Calculated properties

Within ωB97M-V/SMD//B3LYP-D4, the second intermediate in the aqueous cleavage of the Ga-O bond of Ga(OH)2(H2O)-OSi(OH)3 (a cluster model of a silicate of Ga) by H2O2 (keeping its O-O bond) (3 further explicit waters, etchant at 1 mol/L, a path on which the metal first binds the new group; at this point: with the bond whole and a new group other than water on the metal) is found to have a Ga-O Wiberg bond order (bond to the leaving group) of 0.65, an intrinsic atomic orbital charge on the central Ga of 1.38 e and an intrinsic atomic orbital charge on the leaving O of -1.01 e.

the intermediate species in Ga–O bond rupture via NH3 attack on Ga(OH)2(H2O)-OGa(OH)2(H2O) (a molecular model of Ga2O3) in aqueous medium (3 further explicit waters, etchant at 1 mol/L, a path on which the metal first binds the new group; at this point: with the bond whole and a new group other than water on the metal) was studied in ωB97M-V/SMD//B3LYP-D4, where its Ga-O Wiberg bond order (bond to the leaving group) equals 0.47 and its Ga-N Wiberg bond order (new bond) equals 0.40.